Calculated properties

crystal & space group & case & theory & ionisation energy [eV] & experiment \\
\hline
monoclinic Na4MgWO6(10-1) surface & C2 & - & r2SCAN+rVV10 & 4.17 & - \\
rhombohedral CuVO3(11-20) surface & R3c & - & r²SCAN & 6.14 & - \\
tetragonal TlGaSe2(001) surface & P41212 & - & r2SCAN+rVV10 & 5.39 & - \\
monoclinic BaCoO2(10-2) surface & C2 & - & r²SCAN & 3.25 & - \\
anti-La2O3-type Mg3Sb2(0001) surface & - & - & r²SCAN & 4.08 & Mg3Sb2 (P-3m1): ionisation energy 3.8 eV (photoemission threshold) \\
Al2CS & P-3m1 & (0001) surface & r2SCAN+rVV10 & 5.85 & - \\
trigonal CaBi2O6(0001) surface & P-31m & - & r²SCAN & 6.31 & - \\
PdTe6O13 & R-3 & (3-1-21) surface & r2SCAN+rVV10 & 5.53 & - \\
AuRhO2 & R-3m & (01-12) surface & r²SCAN & 4.87 & - \\
hexagonal TiGeSb2S6(0001) surface & P6322 & - & r2SCAN+rVV10 & 4.67 & - \\
rhombohedral BaMnF6(11-20) surface & R-3m & - & r2SCAN+U & 9.11 & - \\
orthorhombic MoB2O6(100) surface & Pmn21 & - & r²SCAN & 8.80 & - \\